PBE0-D3(BJ) gives the gas-phase reaction GeF4(PH3) → GeF4 + PH3 an initial-state Ge-P bond length for the ligand that is lost of 2.717 Å, a total Wiberg-Mayer bond index to the leaving ligand of 0.35, a relaxed stretching force constant of the bond being broken of 13 N/m, a net Bader charge on the leaving group in the reactant of 0.18 e and a non-ZPE-corrected dissociation energy to fragments in their unrelaxed geometries of 64 kJ/mol.